{"formula": "In4AsP3", "sg": "P-43m", "case": "interstitial N, an ordered alloy", "xc": "DD-RSH-CAM", "nearest-neighbor N-P distance (charge state 0) [angstrom]": 1.62}